Calculated properties

## Cs$_{2}$AgVS$_{4}$ in Fddd
r2SCAN+rVV10 results
cohesive energy (E$_{c}$): 3.91 eV atom⁻¹

## Pb$_{2}$VO$_{2}$(SeO$_{3}$)$_{2}$Cl in P2$_{1}$
r2SCAN results
cohesive energy (E$_{c}$): 4.28 eV atom⁻¹

## alpha-NiS
r2SCAN results
cohesive energy (E$_{c}$): 4.29 eV atom⁻¹
observed: NiS (millerite, R3m): cohesive energy 4.12 eV per atom

## C1b MnNiSb
r2SCAN+rVV10 results
cohesive energy (E$_{c}$): 4.11 eV atom⁻¹

## Heusler Ni2MnSn in Fm-3m
r2SCAN+rVV10 results
cohesive energy (E$_{c}$): 4.45 eV atom⁻¹

## monoclinic Li$_{2}$ZrO$_{3}$ in C2/c, at the r²SCAN equilibrium geometry
RPA results
cohesive energy (E$_{c}$): 5.65 eV atom⁻¹

## potassium red bronze (KMo$_{3}$O$_{9}$)
r2SCAN+rVV10 results
cohesive energy (E$_{c}$): 5.62 eV atom⁻¹

## PbCl2-type SnCl$_{2}$, structure relaxed with r2SCAN+rVV10
AFQMC results
cohesive energy (E$_{c}$): 3.26 eV atom⁻¹
observed: cohesive energy 870.6 kJ/mol, or 3.008 eV per atom (standard enthalpy of atomisation at 298 K)

## vysotskite (PdS) in P42/m
r2SCAN+rVV10 results
cohesive energy (E$_{c}$): 4.23 eV atom⁻¹
observed: cohesive energy 724 kJ/mol (heats of formation)

## C14 ZrAl$_{2}$
r2SCAN results
cohesive energy (E$_{c}$): 4.90 eV atom⁻¹

## LaFe4Sb12 in Im-3
r2SCAN+rVV10 results
cohesive energy (E$_{c}$): 3.54 eV atom⁻¹

## D024 HfPd$_{3}$ in P6$_{3}$/mmc
r2SCAN results
cohesive energy (E$_{c}$): 5.57 eV atom⁻¹

## U$_{3}$Si in I4/mcm
r2SCAN results
cohesive energy (E$_{c}$): 5.59 eV atom⁻¹

## Yb$_{2}$CdS$_{4}$ in Fd-3m
r2SCAN results
cohesive energy (E$_{c}$): 4.10 eV atom⁻¹

## barite-type SrSO$_{4}$, at the r²SCAN equilibrium geometry
diffusion Monte Carlo results
cohesive energy (E$_{c}$): 5.01 eV atom⁻¹

## Be$_{4}$B in P4/nmm
r2SCAN+rVV10 results
cohesive energy (E$_{c}$): 4.38 eV atom⁻¹

## K3B6O10Cl in R3m
r2SCAN results
cohesive energy (E$_{c}$): 6.03 eV atom⁻¹

## CrCl$_{3}$ in C2/m
r2SCAN results
cohesive energy (E$_{c}$): 3.37 eV atom⁻¹
observed: CrCl3 (phase not stated): cohesive energy 3.19 eV per atom (heats of formation)

## CeCu2Si2 in I4/mmm
r2SCAN results
cohesive energy (E$_{c}$): 4.83 eV atom⁻¹

## CsCl-type CsI in Pm-3m
r2SCAN results
cohesive energy (E$_{c}$): 2.75 eV atom⁻¹
observed: cohesive energy 126.5 kcal/mol

## alpha-WCl$_{6}$
r2SCAN results
cohesive energy (E$_{c}$): 3.31 eV atom⁻¹

## Nb$_{2}$SnC MAX phase
r2SCAN+rVV10 results
cohesive energy (E$_{c}$): 6.70 eV atom⁻¹

## Mg3Cd in P63/mmc
r2SCAN results
cohesive energy (E$_{c}$): 1.63 eV atom⁻¹

## vacancy-ordered double perovskite Rb2SnBr6 in Fm-3m
r2SCAN+rVV10 results
cohesive energy (E$_{c}$): 2.96 eV atom⁻¹

## K$_{3}$Nb$_{2}$AsSe$_{11}$ in Cc
r2SCAN results
cohesive energy (E$_{c}$): 3.57 eV atom⁻¹

## Ba$_{3}$Bi$_{2}$TeO$_{9}$ in P-3c1
r2SCAN results
cohesive energy (E$_{c}$): 4.65 eV atom⁻¹